formula; space group; case; method; mid-gap defect formation energy in the most favourable chemical-potential limit [eV]
LiMg₃InTeSe₄; P1; substitutional Sb on the Te site (SbTe); the study of a defect (r2SCAN+rVV10, against HSE06's band edges); 1.64
Zn₄CrN₄S; I4̄; substitutional Li on the Zn site (LiZn); the study of a defect (r2SCAN+rVV10, against HSE06's band edges); 1.33
GaB4As5; I-4; interstitial H; the study of a defect (r2SCAN+rVV10, against HSE06's band edges); 2.42
LaBiOSe₂; P4/nmm; H interstitial defect (Hᵢ); the study of a defect (r2SCAN+rVV10, against HSE06's band edges); 0.46